Simulation summary

Crystal & Symmetry & System & experiment & Theory & Remark & Electron affinity [eV] \\
\hline
As & - & Te substituting for As in a sheet, under +2% of biaxial strain in its plane, 1 in 32 & - & HSE06+D3(BJ) & - & 3.80 \\
W2MoS5Se & Cm & sheet, 2 layers & - & LDA & doubtful & 4.12 \\
KF & Fm-3m & (110) surface, 5.6 Å film & - & GGA-PBEsol & - & 0.99 \\
wurtzite AlN & P63mc & (10-10) surface, 8.1 Å film & AlN (P63mc): electron affinity = 1.9 eV & r²SCAN & - & 2.72 \\
berndtite (stannic sulfide) & P$\bar{3}$m1, no. 164 & isolated sheet, thickness of 4 layers & SnS2 (P-3m1): electron affinity = 4.2 eV & revPBE+D3(BJ) & - & 5.22 \\
GeSiO$_{4}$(110) slab & C222$_{1}$, no. 20 & 15.2 Å thick film & - & GGA-PBE & - & 4.31 \\
InGaSe2 & P3m1 & sheet, 2 layers & - & PBEsol+D3 & doubtful & 4.44 \\
Ga$_{2}$Al$_{3}$P$_{3}$As$_{2}$(100) slab & Imm2, no. 44 & 4.0 Å thick film & - & LDA & - & 3.83 \\
hexagonal trisodium antimonide(0001) slab & - & 4.7 Å thick film & Na3Sb (hexagonal, P63/mmc): electron affinity = 2.5 eV (n-type) & LDA & - & 2.42 \\
InS & P-6m2 & sheet, 4 layers & - & PBE+D4 & - & 4.78 \\
thallium indium sulfide-II(11$\bar{2}$0) slab & - & 7.7 Å thick film & - & GGA-PBE & - & 4.43 \\
In2GaAlP4 & P3m1 & (11-20) surface, 10.1 Å film & - & LDA & - & 4.08 \\